{"formula": "silicon dangling bond back-bonded to three oxygen atoms near the interface of SiO2 with Si0.75Ge0.25(110) coherently strained to Si", "case": "4.3 Å into the amorphous SiO2 from interface 2, total charge 0, reaction: Si-H + NH3 → Si-NH2 + H2", "xc": "HSE", "remark": "one path at one site in one model; an end point may not be fully relaxed; may include a change elsewhere in the stack; more than one step, with one saddle converged; the path dips below its start; the reactants have a lower arrangement; not checked against measurements", "forward barrier [eV]": 0.97}
{"formula": "As dangling bond with one As, one Ga and one In back-bond near the Al2O3/As-terminated In0.5Ga0.5As(001) interface", "case": "1.3 Å into the In0.5Ga0.5As from interface 1, the upper As-terminated (001) face of In0.5Ga0.5As against Al2O3, total charge 0, reaction: As• + NH3 → As-NH2 + H", "xc": "LC-ωPBE", "remark": "one path at one site in one model; the dangling bond's spin starts on another atom; the molecule starts bonded to another atom; the released atom ends up bonded, not free; an end point may not be fully relaxed; may include a change elsewhere in the stack; more than one step, with one saddle converged; not checked against measurements", "forward barrier [eV]": 3.32}